DFT results

According to PBEsol ΔSCF on r2SCAN geometries, the (C_O–Ti_Hf) defect complex in HZO (HfZrO4) (space group Pc, monoclinic) (polar orthorhombic phase, Hf and Zr in alternate (001) planes, charge +2, on the O site with 2 Hf at 2.04 to 2.13 Å and 1 Zr at 2.17 Å, atom: Ti with 6 O at 1.95 to 2.21 Å and 1 C at 1.98 Å, part of the defect) (remark: such values missed their lab check, which had only other elements) has a core-level Ti 2p binding-energy shift (relative to Ti on Hf's site at charge 0) of -1.11 eV.